Computed values

Compound & Symmetry & Case & Theory & Remark & Result \\
\hline
cubic FeGa₁₂Y₄ & Im-3m, cubic & neutral point defect Vac_Ga (5-fold site), relative to the pure elements, supercell of 34 atoms & SevenNet-0 (machine-learned potential) & - & formation energy 1.11 eV \\
monoclinic BaNpO₈P₂ & C2/c, monoclinic & neutral point defect Vac_Ba, 48-atom host supercell & HISS & - & theoretical largest energy gap near the Fermi level 2.018 eV; theoretical E_LUMO − E_HOMO 2.018 eV; cell spin magnetic moment 10 Bohr magnetons; largest atomic spin magnetic moment 2.598 Bohr magnetons \\
monoclinic Hf₂Ni₄Si₄Zr & C2/m, monoclinic & neutral point defect Vac_Si (6-fold site), relative to the pure elements, supercell of 33 atoms & r2SCAN+rVV10 & doubtful: a label or description may not fit the structure that was computed & formation energy 3.72 eV \\
trigonal Co₂Ge₂NiPd(11-20) & P3m1, trigonal & film thickness 4.0 Å & HISS & doubtful: it includes the strain energy of another functional's geometry & specific surface energy 0.92 J m-2 \\
Ru5Ni & R32 & Co substituting for Ni, 1 in 4 & PET-OMat-S (machine-learned potential) & - & substitutional energy -0.02 eV \\
tetragonal C₄CaO₄ & I4₁/amd, tetragonal & - & hybrid DFT (HSE06) & - & volume 13.6 Å3/atom \\
C₄Ta₂WZr & - & (11-20)-oriented slab, ca. 8 Å thick, outermost tantalum exchanged for hafnium & DFT (r2SCAN) & - & electronic DOS in a window of about ±0.2 eV centered on the Fermi energy 0.349 states/eV per atom \\
hexagonal Co₃Mo₂Ru₃ & P-6m2, hexagonal & neutral point defect Vac_Mo (site 1 of 2), 24-atom host supercell & hybrid DFT (HSE06) & - & electronic DOS in a window of about ±0.4 eV centered on the Fermi energy 0.524 states/eV per atom; electron spin polarization in an energy window around E_F -11.67 %; cell spin magnetic moment 16.81 Bohr magnetons; largest atomic spin magnetic moment 2.062 Bohr magnetons \\
Co8Cu & I4/mmm & - & hybrid DFT (HSE06) & - & net magnetic moment μ 1.68 μB/atom \\
orthorhombic CaGa₂Pt(001) & Cmcm, orthorhombic & film thickness 13.8 Å & BEEF-vdW & - & work function Φ 4.24 eV \\
rhombohedral La₂MgO₆Si & R-3, rhombohedral & - & MS1 & - & theoretical largest energy gap near the Fermi level 4.390 eV; theoretical E_LUMO − E_HOMO 4.390 eV \\
cubic CoSe₂(001) & Fd-3m, cubic & film thickness 4.8 Å & DFT (r2SCAN) & - & work function Φ 5.06 eV \\